| Compound | Space group | System | Method | Remark | Result |
|---|---|---|---|---|---|
| copper dialuminide | I4/mcm, No. 140 | pair of carbon and oxygen interstitials, θ phase, 96-atom host supercell, pair separation 3.50 Å, 1 common host neighbor, C coordinated by 5 Al and O by 4 Al | PBEsol on rescaled r2SCAN geometries | not checked against measurements | binding energy of the complex (positive if association is favoured) 0.135 eV |
| Si(111) with a full layer of H, one on each top Si atom | - | etch step (*Si)SiBr3 + Br(g) → *Si• + SiBr4(g) (Br• breaking the last Si-Si back bond), surface unit cell of 1.15 nm² | rev-vdW-DF2//r2SCAN+rVV10 | not checked against measurements; its electronic state is in doubt | E_des of the gaseous product 0.39 eV |
| Co(CO)₃(NO)/anatase-TiO₂(101), clean surface | - | 0.86 intact molecules per nm² | r2SCAN+rVV10 | - | shortest O(adsorbate)-Ti(surface) bond length 2.55 Å; largest change in Co-C bond length on adsorption -0.019 Å |
| amorphous In-Ga-Zn oxide (In:Ga:Zn = 2:1:2) | - | O atom (bonded to 1 In and 2 Ga at 1.85 to 2.28 Å), defect-free, quenched sample 3 | HSE06 on r2SCAN geometries | such values missed their lab check; a learned potential made the glass; the sign means little, as η is near 1 | C_Q(¹⁷O) -3.79 MHz |
| IGZO | P2/m, No. 10 | F at an interstitial site (Fᵢ), Ga and Zn ordered in rows, charge 0, spin 1/2, about Cs symmetry, nucleus: F with 2 Zn at 1.93 Å and 1 Ga at 2.03 Å, part of the defect, 2.31 Å from the atom with the most spin | HSE06 hybrid DFT | in a test radical the isotropic part was over 25% off the all-electron value | ¹⁹F isotropic hyperfine interaction A_iso 94.0 MHz; ¹⁹F axial hyperfine parameter (A∥ − a_iso)/2 57.7 MHz |
| the reaction chain-C6* → 2 CCC* on Al/Rh-terminated RhAl(110) | - | chain-C6: a chain of bare carbon atoms | RPBE//rev-vdW-DF2 | not checked against measurements | ΔE_rxn (species adsorbed separately) 1.85 eV |
| beryllium-doped ZrO₂, monoclinic P21/c polymorph, 9.38% cation-site substitution, 4.69% of O sites vacant as compensation | - | stress-free, Zr₂₉Be₃O₆₁ SQS supercell, one configuration | r2SCAN+rVV10 | - | tr(ε^S)/3 (static, relative) 18.1; lowest principal static dielectric constant at constant strain 15.9; intermediate principal clamped static permittivity ε^S 18.9; maximum principal value of the clamped static dielectric tensor (constant strain) 19.6 |
| amorphous indium gallium zinc oxide with an atomic ratio of In:Ga:Zn = 3:2:1 | - | O atom (bonded to 2 In and 1 Ga; 3.62 Å from the defect) at interstitial H (charge +1; as a hydroxyl; nearest metals In at 2.5 Å, In at 2.7 Å, In at 2.7 Å, In at 2.9 Å and Ga at 2.9 Å) | r2SCAN meta-GGA | such values missed their lab check; a learned potential made the glass | C_Q(¹⁷O) 3.35 MHz; asymmetry η_Q of the quadrupole coupling tensor 0.80 |
| Ta₅Ge₃B | P6₃/mcm, No. 193 | structure optimized with r2SCAN | DFT (PBEsol) | - | ⟨v_F⟩ 4.30 ×10⁵ m/s |
| an isolated pair of neutral P and Zn atoms | - | lowest electronic state found, the interaction energy over the bare nuclei's repulsion | scalar-relativistic r2SCAN | not checked against measurements | φ(r = 1.1 Å) 0.00694; φ(r = 1.2 Å) 0.00497; φ(r = 1.3 Å) 0.00351; φ(r = 1.4 Å) 0.00241; φ(r = 1.5 Å) 0.00159; φ(r = 1.6 Å) 0.000989 |
| reaction Co(CO)* → Co* + CO* on Si-terminated CoSi2(111) precovered with 2.7 Co per nm² | - | 1.12 nm² surface supercell | r2SCAN+rVV10//rev-vdW-DF2 | the same calculation in rev-vdW-DF2 missed its lab check on clean surfaces' barriers; may include the slab's own magnetism; the program warned about an electronic state; only an estimate, as no saddle converged | E_TS − E(separately adsorbed products) 1.16 eV |
| OH-terminated a-WO₃ (4.1 OH/nm²) as a model for tungsten native oxide | - | reaction Mo(NtBu)2(NMe2)2 → Mo(NtBu)2(NMe2)* + NMe2* (Mo(NtBu)2(NMe2)2 = bis(tert-butylimido)bis(dimethylamido)molybdenum), 1.46 nm² surface unit cell | r2SCAN+rVV10 | this method missed its lab check on barriers; a lower path may exist; one patch of a glass that a learned potential made | activation barrier from the adsorbed state 0.46 eV; energy of the transition state with respect to the separated reactants -1.08 eV |